Calculated properties

Within r²SCAN, NbMo3 (space group Cmmm) (+2% uniaxial strain along [010]) is found to have an electronic density of states near the Fermi level (within about 0.2 eV) of 0.478 states/eV per atom, a Fermi-surface average of v_F of 7.421 10⁵ m/s, a ΔE vs. the undeformed cell of 4.750 meV/atom and a uniaxial stress σ (positive in tension) of 4.877 GPa.
rhombohedral CuPF4 (space group #166) was studied in DFT-LDA (remark: doubtful), where its directional harmonic mean hole mass ⟨1/m_h*⟩⁻¹ equals 2.184 m₀.